DFT results

Compound  System  Theory  Remark  ΔE$_{r}$ for forming the adsorbed products from the non-interacting reactants [eV]  Reaction energy from the separated reactants to the separated products [eV]  ΔE$_{des}$ (gaseous product) [eV]
a-SiO$_{2}$ (4.1 OH/nm²)  reaction O-H* + AlH3(NMe3) → O-AlH2(NMe3)* + H2 (AlH3(NMe3) = trihydrido(trimethylamine)aluminium), 1.45 nm² cell  rev-vdW-DF2//r2SCAN+rVV10  not checked against measurements; one patch of a glass that a learned potential made; the slab has a lower form  -2.30  -2.23  0.07
amorphous HfO$_{2}$ bearing 6.7 fluorine atoms per square nanometer  reaction F* + HfCl4 → Cl* + HfFCl3, 1.19 nm² cell  optB88-vdW//r2SCAN+rVV10  not checked against measurements; one patch of a glass that a learned potential made; the slab has a lower form  -1.56  0.04  1.60